First-principles data

SCAN gives Fe2TaVO8 in Amm2 (remark: doubtful: it includes the strain energy of another functional's geometry) an E_mix (ref. FeVO4 and FeTaO4, both Cmcm) of 6.378 meV/atom.